Task: estimate the LDA result for SrBa$_{4}$B$_{3}$N$_{6}$ (Im-3m, no. 229).
Answer: electronic DOS in a window of about ±0.4 eV centered on the Fermi energy 0.449 states/eV per atom

Q: What does MACE-MPA-0 (machine-learned potential) give for In$_{3}$Cu$_{2}$RhMg$_{3}$ (P-62m, no. 189)?
A: The shear modulus (VRH average) is 24.17 GPa, the isotropic Young's modulus in the Voigt–Reuss–Hill (VRH) scheme is 64.01 GPa, the C$_{11}$ is 111.5 GPa, the C$_{12}$ is 46.56 GPa, the C$_{13}$ is 44.18 GPa and the C$_{33}$ is 69.97 GPa.

Task: estimate the HSEsol result for the (100) facet of AlPtCa (Pnma, no. 62) (10.6 Å thick layer) (remark: doubtful).
Answer: electronic DOS in a window of about ±0.2 eV centered on the Fermi energy 0.476 states/eV per atom

Task: estimate the rVV10 result for a 2D slab of PtMnSe$_{4}$ (C2/m, no. 12) (2 monolayers) (remark: not the ground state).
Answer: work function Φ 5.24 eV

Task: estimate the SG4 result for AlAu$_{3}$Pd$_{4}$ (Fmmm, no. 69) (remark: doubtful: the average over energy may be far from the value at the Fermi level itself, and can even change the other way).
Answer: electronic DOS in a window of about ±0.4 eV centered on the Fermi energy 0.335 states/eV per atom

Q: What does PET-OMat-S (machine-learned potential) give for PdCo$_{2}$Fe$_{2}$ (I4/mmm, no. 139)?
A: The C$_{44}$ is 110.1 GPa, the Poisson's ratio (Hill) is 0.333, the polycrystalline longitudinal elastic wave velocity v$_{l}$ is 5.269 km s⁻¹, the transverse wave speed c$_{T}$ in a polycrystalline solid is 2.639 km s⁻¹ and the θ$_{D}$ from elastic constants is 382.7 K.

Task: estimate the rev-vdW-DF2 result for the (001) facet of Au$_{2}$GeSb (Pmmn, no. 59) (14.8 Å thick layer).
Answer: work function Φ 4.67 eV

Q: What does TM give for an iron dopant on a rhodium site in RhZrP (Pnma, no. 62) (substitution level 1/8)?
A: The electronic DOS in a window of about ±0.4 eV centered on the Fermi energy is 0.376 states/eV per atom.

Q: What does PBEsol+DMFT give for the (0001) facet of Al$_{3}$Cr (P6$_{3}$/mmc, no. 194) (9.1 Å thick layer)?
A: The largest persistent d-electron local moment in the paramagnet is 2.520 Bohr magnetons and the largest instantaneous d-shell magnetic moment is 3.040 Bohr magnetons.

Task: estimate the r2SCAN+D3(BJ) result for a neutral Se-on-S antisite (site 2 of 3) in TaMoS3Se (R3m) (24-atom cell).
Answer: avg. 1NN radial relaxation around the defect (+ outward, − inward) 0.075 Å and max. displacement of host atoms 0.081 Å

Q: What does r2SCAN+SOC give for the (110) facet of AgPd$_{4}$Ca$_{5}$ (P4/mmm, no. 123) (5.0 Å thick layer) (remark: doubtful: it includes the strain energy of another functional's geometry)?
A: The specific surface energy is 0.71 J/m^2.

Task: estimate the HSE result for CaPt2GaSn (P4/nmm) (remark: doubtful: it includes the strain energy of another functional's geometry).
Answer: formation energy per atom -0.87 eV atom⁻¹

Q: What does LDA give for InCuPd$_{4}$ (C2/m, no. 12)?
A: The electronic DOS in a window of about ±0.4 eV centered on the Fermi energy is 0.571 states/eV per atom.

Task: estimate the HSE result for a gold dopant on a zinc site (site 1 of 3) in Zn$_{5}$CuHf$_{6}$ (C2/m, no. 12) (substitution level 1/10).
Answer: substitution energy E$_{sub}$ -0.30 eV

Q: What does r²SCAN give for an antimony dopant on a tellurium site in SnCdAg$_{2}$Te$_{4}$ (I-42m, no. 121) (substitution level 1/16)?
A: The lattice constant a is 6.454 Å, the lattice constant c is 13.02 Å, the average distance from the dopant site to its 4 nearest neighbors is 2.767 Å and the change in average atomic volume is -0.376 %.

Task: estimate the HSE12 result for the (11-20) facet of BiZnSrH (P3m1, no. 156) (11.2 Å thick layer).
Answer: electron affinity 2.76 eV

Task: estimate the HISS result for a film, in (100) orientation, of PdSc$_{2}$Si$_{2}$ (thickness t ≈ 13 Å (ordered-cell indices), Zr substitution at the outermost Sc sites).
Answer: work function Φ 3.73 eV

Task: estimate the r²SCAN result for CrFrSe$_{2}$ (R3m, no. 160).
Answer: magnetization M 0.75 Bohr magnetons per atom

Task: estimate the GGA-PBEsol result for the (110) facet of NbTaTi$_{2}$C$_{4}$ (P4mm, no. 99) (11.0 Å thick layer).
Answer: electronic DOS in a window of about ±0.2 eV centered on the Fermi energy 0.313 states/eV per atom

Task: estimate the GGA-PBEsol result for Si$_{3}$CGe$_{2}$ (P3m1, no. 156).
Answer: electronic DOS in a window of about ±0.4 eV centered on the Fermi energy 0.148 states/eV per atom

Q: What does r²SCAN give for the neutral chlorine vacancy in TlLiCs$_{2}$Cl$_{6}$ (Fm-3m, no. 225) (simulation box of 30 atoms) (remark: doubtful)?
A: The net spin magnetisation per cell is 1 Bohr magnetons.

Q: What does r²SCAN give for SrCa3Zr4N8 (C2/m)?
A: The atomic volume is 13.5 Å³/atom.

Q: What does GGA-PBEsol give for Ba4La4Sb3As (Amm2) (remark: doubtful: it relaxed to a cell whose proportions differ from the given one's by over 8%)?
A: The formation energy per atom is -0.91 eV atom⁻¹.

Q: What does HSE give for the neutral selenium vacancy (site 3 of 3) in Ag$_{2}$SrSiSSe$_{3}$ (P1, no. 1) (simulation box of 32 atoms)?
A: The calculated maximum gap around the Fermi energy is 1.840 eV and the calculated highest occupied to lowest unoccupied eigenvalue gap is 1.840 eV.

Q: What does r2SCAN+D3(BJ) give for a 2D slab of Bi$_{2}$Sb$_{4}$S$_{3}$Te$_{6}$ (Cm, no. 8) (2 monolayers) (remark: doubtful)?
A: The electron affinity is 4.55 eV.

Task: estimate the GGA-PBEsol result for SnScZr$_{5}$Mg (Amm2, no. 38).
Answer: electronic DOS in a window of about ±0.4 eV centered on the Fermi energy 1.019 states/eV per atom, shear modulus (VRH average) 43.11 GPa, isotropic Young's modulus in the Voigt–Reuss–Hill (VRH) scheme 111.8 GPa, highest Gamma-point phonon wavenumber of the calculated cell 267.8 1/cm, mixing energy relative to MgZr$_{6}$Sn and MgSc$_{6}$Sn in the P-6m2 structure 12.34 meV per atom and Poisson's ratio (Hill) 0.297

Task: estimate the mBEEF result for BiAg$_{4}$Sb (F-43m, no. 216).
Answer: electronic DOS in a window of about ±0.4 eV centered on the Fermi energy 0.360 states/eV per atom

Q: What does r²SCAN give for the (001) facet of mercury sulfide (HgS) (Pmmn, no. 59) (12.4 Å thick layer)?
A: The average distance from each atom to its closest neighbor is 2.447 Å, the extent of the slab's atomic coordinates along the surface normal is 11.10 Å and the shortest nearest-neighbor distance is 2.320 Å.

Task: estimate the HISS result for the (11-20) facet of Zn$_{2}$Hg$_{3}$Te$_{5}$ (R3m, no. 160) (4.5 Å thick layer).
Answer: VBM depth below vacuum 5.86 eV

Task: estimate the AM05 result for Al$_{2}$MgBa (C2/m, no. 12).
Answer: electronic DOS in a window of about ±0.4 eV centered on the Fermi energy 0.704 states/eV per atom

Task: estimate the r²SCAN result for a titanium dopant on a manganese site (5-fold site) in manganese(II) nitride (Mn$_{3}$N$_{2}$) (P4/mmm, no. 123) (substitution level 1/24).
Answer: substitution energy E$_{sub}$ -1.90 eV

Task: estimate the PBEsol+D3(BJ) result for the (001) facet of KCsO (C2/m, no. 12) (20.3 Å thick layer).
Answer: electron affinity 1.33 eV